| formula | space group | functional | result |
|---|---|---|---|
| cubic GaTcFe2 | Fm-3m, #225 | r2SCAN meta-GGA | density ρ 8.91 g cm⁻³; energy above the convex hull of competing phases 168 meV per atom; cohesive energy E_c 4.60 eV atom⁻¹; N(E_F) 0.55 per eV per atom |
| rhombohedral V2YCsO7 | R3m, #160 | r2SCAN meta-GGA | density ρ 3.29 g cm⁻³; energy above the convex hull of competing phases 34 meV per atom; cohesive energy E_c 6.02 eV atom⁻¹ |
| filled skutterudite Co4YbP12 | - | r2SCAN meta-GGA | density ρ 5.55 g cm⁻³; energy above the convex hull of competing phases 69 meV per atom; cohesive energy E_c 4.18 eV atom⁻¹; N(E_F) 0.47 per eV per atom |
| Ca2Mn3O8 | C2/m | r2SCAN meta-GGA | density ρ 4.16 g cm⁻³; energy above the convex hull of competing phases -44 meV per atom; cohesive energy E_c 5.34 eV atom⁻¹ |
| FeReN2 | P63/mmc | r2SCAN meta-GGA | density ρ 11.65 g cm⁻³; energy above the convex hull of competing phases 137 meV per atom; cohesive energy E_c 5.42 eV atom⁻¹; N(E_F) 0.37 per eV per atom |
| hexagonal PtLaSb | P63/mmc, #194 | r2SCAN meta-GGA | density ρ 9.88 g cm⁻³; energy above the convex hull of competing phases -95 meV per atom; N(E_F) 0.24 per eV per atom |
| YAlF6 | Fm-3m | r2SCAN meta-GGA | density ρ 3.04 g cm⁻³; energy above the convex hull of competing phases 43 meV per atom; cohesive energy E_c 5.76 eV atom⁻¹ |
| trigonal Th2CF2 | P-3m1, #164 | r2SCAN+rVV10 | density ρ 10.09 g cm⁻³; cohesive energy E_c 6.95 eV atom⁻¹; N(E_F) 0.272 per eV per atom |